SnO2 (space group P42/mnm) with 1.04% of the O atoms replaced by S (5.7×10²⁰ cm⁻³), periodic array of neutral dopants, at the undoped r2SCAN lattice, site symmetry m, no spin-orbit coupling / TASK on r²SCAN geometries (remark: not checked against measurements; another form is close in energy, and other methods may prefer it) / folding-corrected conduction band slope dE/dk relative to the undoped band's, at the energy one electron per dopant would fill up to: 0.99 / unfolded CB spectral weight at EF assuming 1 e⁻ per dopant: 99 % / S character of the CB (at EF for 1 e⁻ per dopant): 0.7 % / host CB weight on the substitution site before doping (at EF for one electron per dopant): 0.5 %